Computed values

Crystal & Space group & Case & observed & Functional & Calculated E_g [eV] \\
\hline
Al₄As₃Bi & #215 & - & - & r2SCAN & 0.73 \\
SnSi₃ & #51 & - & - & rSCAN & 0.00 \\
PtSeTe & #12 & strained +0.75% in shear between [010] and [001] & - & HSE06+D3(BJ) & 0.00 \\
γ-CuTi & - & +3% equibiaxial strain in (110), other strain components zero & - & LDA & 0.00 \\
AgK₂Sb & #63 & under uniaxial strain of -0.75% in the [100] direction & - & HSE06 & 1.68 \\
Sr4PoS3 & Pm-3m & - & - & B3PW91 & 3.40 \\
ScYO₃ & #161 & - & ScYO3 (amorphous): band gap 6.0 eV (film) & HSE06 & 6.33 \\
Ga₂SrH₆ & #160 & lattice fixed to that of RaGa₂H₆ & - & r²SCAN+D3(BJ) & 2.48 \\
Zr₂S₂SeTe & #156 & +1% (0001) biaxial strain & - & HSE06+D3(BJ) & 0.00 \\
CaYIrRh3 & R3m & +3.6% shear strain between [0001] and [1-100] & - & HSEsol & 0.00 \\
Ni₂PdPtSi₂ & #156 & - & - & HSE06 & 0.00 \\
Hf₃TeSe₂H₃I₃ & #8 & - & - & HSE06+D3 & 2.34 \\
SnCdCuAgS₄ & #82 & - & - & sX-LDA & 1.08 \\
tetragonal GeO₂ & - & +2% [110] uniaxial strain, lateral dimensions fixed & unstrained GeO2 (rutile, P42/mnm): band gap 4.68 eV & r²SCAN-L & 1.60 \\
In₂Au₂Sb & #164 & under uniaxial strain of -1.5% in the [11-20] direction & - & r²SCAN+D4 & 0.00 \\
Zn₃Mg₂Se₅ & #160 & - & - & DD-r²SCANH+SOC & 3.13 \\
InRhHf₄ & #123 & -1.2% (001) biaxial strain & - & PBEsol & 0.00 \\
AlY₂Si₂ & #71 & - & - & LDA & 0.00 \\
ZnSiO₃ ilmenite & - & - & - & PBEsol & 3.90 \\
Cu₂AgTi & #139 & lattice fixed to that of TiRhCu₂ & - & HISS+SOC & 0.00 \\
Sn₃Cd & #139 & - & - & WC & 0.00 \\
NiB & #194 & - & NiB (Cmcm): band gap 0 eV (metallic, no gap) & LDA & 0.00 \\
Ru2Pt & I4/mmm & - & - & PBEsol & 0.00 \\
CrBa₂SbO₆ & #225 & +1.5% equibiaxial strain in (111), other strain components zero & - & PBE0 & 3.40 \\
Bi₂Te₃ & #12 & - & Bi2Te3 (rhombohedral, R-3m): band gap 0.14 eV & r²SCAN+D3(BJ) & 0.89 \\
AlCdSbS & #160 & - & - & DD-RSH-CAM & 1.21 \\
Al₇Pt & #12 & - & - & PBEsol & 0.00 \\
Si₃Ge₃N₈ & #166 & lattice fixed to that of Zr₃Si₃N₈ & - & HSE06 & 2.23 \\
BaZnO2 & P3121 & -2.4% uniaxial strain along [0001] & - & HSE06 & 4.04 \\
Al₄GaN₂P₃ & #119 & - & - & PBE0 & 1.26 \\
Ir2PtNi & I-4m2 & +1.5% biaxial strain in the (001) plane & - & HSEsol & 0.00 \\
Pd2AgZn & Fm-3m & at 16 GPa & - & HISS & 0.00 \\